DFT results

## NdYBI8 (space group C2)
r²SCAN results
calculated density: 3.84 g/cm3
formation energy with respect to competing phases: 31 meV/atom

## Re3Co (space group R-3m), (10-11) surface
r²SCAN results
work function φ: 4.76 eV

## Pt8GaAs (space group P4/m)
r²SCAN+rVV10 results
ΔHf: -0.10 eV per atom

## BaBAsO5 (space group P3121)
r²SCAN results
ΔHf: -2.40 eV per atom

## Sr3BiN (space group Pm-3m)
r²SCAN results
shear modulus: 40 GPa
elastic modulus (E): 94 GPa

## PbScS2 (space group R-3m)
r²SCAN results
mean atomic volume: 23.0 A^3/atom

## YSc3Pt4Sb4 (space group P-43m)
HSE06 results
calculated lowest direct bandgap: 0.93 eV
calculated energy gap including spin-orbit interaction: 0.76 eV

## Zr4Ti2SnTcSe16 (0 0 1) (space group C2/m)
r²SCAN+rVV10 results
surface energy per unit area: 0.17 J m⁻²

## LiIn4Al3As6Te2 (space group P-4m2)
HSE06 results
calculated lowest direct bandgap: 1.47 eV
calculated energy gap including spin-orbit interaction: 1.31 eV

## NaTeO3 (space group R3)
r²SCAN+rVV10 results
ΔHf: -1.38 eV per atom

## ReCoNi2 (space group Cmcm)
r²SCAN results
ΔHf: 0.11 eV per atom

## Cs8Mg32Sb3As21 (space group P4mm)
HSE06 results
calculated energy gap including spin-orbit interaction: 1.67 eV

## Ba3Sr3In2Ir2O12 (space group R32)
r²SCAN results
net magnetic moment μ: 0.00 μ_B/atom

## zinc uranate (1 0 -1) (space group P21/c)
r²SCAN results
surface energy per unit area: 0.81 J m⁻²

## HgHf2GeTe2 (space group P63/mmc)
r²SCAN+rVV10 results
ΔHf: -0.70 eV per atom

## Zr2N (1 0 0) (space group I41/amd)
r²SCAN results
surface energy per unit area: 1.80 J m⁻²

## In3AlO6 (space group Ia-3)
the study of doping limits (r²SCAN, against HSE06's band edges) results
p-type dopability limit above the valence band edge: 0.85 eV
n-type Fermi-level limit below EC: -0.94 eV

## MnTi7O16 (space group P-1)
r²SCAN results
shear modulus: 99 GPa
elastic modulus (E): 260 GPa

## TlCaReO5 (space group Cmcm)
HSE06 results
calculated VBM–CBM gap: 2.80 eV

## CeNi16Si7O32 (space group P-43m)
r²SCAN+U results
K0: 209 GPa

## HfZrCo2Si8Sb4 (space group I422)
r²SCAN results
ΔHf: 0.14 eV per atom

## Cs2K7Sb3 (space group P-3m1)
optB86b-vdW results
mean atomic volume: 38.2 A^3/atom

## Sc2Ti3Ge3 (space group P63/mcm)
r²SCAN results
net magnetic moment μ: 0.00 μ_B/atom

## DyCu31O48 (space group R3)
HSE06 results
calculated density: 6.35 g/cm3
formation energy with respect to competing phases: 324 meV/atom